DFT results

rVV10 predicts that VSnS4 [C2/m] has a net spin moment of 0.12 μB/atom. PBE+rVV10L gives a two-dimensional structure of NbSe2 a DOS within ~0.2 eV of E_F of 0.699 states/eV per atom. PBEsol predicts that CuAgB2H8 [P3m1] has a calculated band gap of 2.53 eV. MACE-MPA-0 (machine-learned potential) gives Sn2Te3S [R-3m] a minimum optical phonon frequency ω_min at the Γ point (imaginary modes negative) of 31.08 cm⁻¹.